DFT results

lanthanum yttrium lithium sulfide (La4YLiS8) [I-4]
functional: HSE06
remark: doubtful: the cell and its end members may not have kept one structure
mixing energy relative to La5LiS8 and Y5LiS8 in the I-4 structure: 4.339 meV atom⁻¹